Simulation summary

With r2SCAN+rVV10, we obtain for a substrate-free TiO2 film (tetragonal rutile, P42/mnm) with (100) orientation and 6 layers of cations (2×2 cell, with 1 × (3 O replaced by 2 N) on each face per 54 Å² cell) (remark: not checked against measurements; the k-mesh can miss a band edge) an ionisation energy I measured to the upper of the slab's two vacuum levels of 7.31 eV, an ionisation energy I measured to the lower of the slab's two vacuum levels of 7.26 eV, an electron affinity (EA) at the higher-vacuum-level face of 5.11 eV, an electron affinity E_ea of the termination with the lower vacuum energy of 5.07 eV and a calculated band gap E_g (counting any surface states) of 2.19 eV.
Calculations on a free-standing (100) film of 6 cation layers cut from rutile (P42/mnm) SnO2 (2×1 cell, with 1 × (3 O replaced by 2 N) on each face per 30 Å² cell) with one-shot HSE06 on r2SCAN+rVV10 orbitals and geometries (remark: this method missed its lab check; the k-mesh can miss a band edge) yield a bulk-referenced ionization potential (average of the two surfaces) of 7.81 eV.
Calculations on a free-standing (112) slab of tetragonal (P42/nmc) HfO2 with 8 cation layers (indexed on a 3.6 × 3.6 × 5.2 Å cell, with 2 H2O taken up on each face per 36 Å² cell) with one-shot HSE06 on r2SCAN+rVV10 orbitals and geometries (remark: not checked against measurements; it may have no barrier to the lower form; sensitive to the arrangement of H; only metastable; the k-mesh can miss a band edge) yield an ionisation energy (mean of both faces) of 7.70 eV, a χ (mean of both faces) of 1.12 eV and a calculated band gap E_g (counting any surface states) of 6.58 eV.
With r2SCAN+rVV10, we obtain for a free-standing (110) film of 6 cation layers cut from rutile (P42/mnm) SnO2 (2×1 cell, bare, doped with 1 Ti for Sn per 43 Å² cell, dopants in the middle layers) (remark: not checked against measurements; the k-mesh can miss a band edge) an ionisation energy I measured to the upper of the slab's two vacuum levels of 7.80 eV, an ionisation energy I measured to the lower of the slab's two vacuum levels of 7.69 eV, an electron affinity (EA) at the higher-vacuum-level face of 6.40 eV, an electron affinity E_ea of the termination with the lower vacuum energy of 6.29 eV and a calculated band gap E_g (counting any surface states) of 1.40 eV.
With r2SCAN+rVV10, we obtain for a free-standing (-111) film of 6 cation layers cut from monoclinic (P21/c) Hf0.5Zr0.5O2 (Hf and Zr in alternate planes, bare, doped with 1 Ce for Hf per 44 Å² cell, dopants in the outermost cation layer) (remark: not checked against measurements; the k-mesh can miss a band edge) an ionization energy of the surface near the dopants of 6.39 eV, an ionization energy (IE) on the side opposite the dopants of 6.84 eV, a χ (dopant-side surface) of 4.21 eV, a χ (surface far from the dopants) of 4.65 eV and a calculated band gap E_g (counting any surface states) of 2.18 eV.
Calculations on a free-standing (001) film of 4 cation layers cut from θ (C2/m) Al2O3 (indexed on a 11.8 × 2.9 × 5.6 Å cell, bare) with HSE06 on r2SCAN+rVV10 geometries (remark: this method missed its lab check; it may have no barrier to the lower form; only metastable; the k-mesh can miss a band edge) yield a bulk-referenced ionization potential on the side with the higher vacuum level of 10.72 eV and an IE from the bulk valence band edge (lower-E_vac face) of 8.29 eV.
With HSE06 on r2SCAN+rVV10 geometries, we obtain for an unsupported (001) nanosheet comprising 3 cationic layers of orthorhombic Pca21-Hf0.5Zr0.5O2 (polar axis c, Hf and Zr in alternate planes, 1×2 cell, with 1 × (O²⁻ added on the positive face and O²⁻ taken off on the negative face) per 53 Å² cell) (remark: not checked against measurements; it may have no barrier to the lower form; only metastable; the k-mesh can miss a band edge) an ionisation potential at the positive polar surface of 8.65 eV, an ionization potential of the negatively polarized surface of 7.82 eV, an EA of the positively polarized surface of 4.24 eV, a P− surface electron affinity of 3.41 eV and a calculated band gap E_g (counting any surface states) of 4.41 eV.
Calculations on a free-standing wurtzite (P6_3mc) ZnO(0001) slab with 6 cation layers (2×2 cell, with 4 × (NH2⁻ added on the positive face and H⁺ added on the negative face) per 36 Å² cell) with one-shot HSE06 on r2SCAN+rVV10 orbitals and geometries (remark: not checked against measurements; some molecules are loosely bound and turn easily; sensitive to the arrangement of H; the k-mesh can miss a band edge) yield an ionisation potential at the positive polar surface of 4.24 eV, an ionization potential of the negatively polarized surface of 4.35 eV, an EA of the positively polarized surface of 2.15 eV, a P− surface electron affinity of 2.27 eV and a calculated band gap E_g (counting any surface states) of 2.08 eV.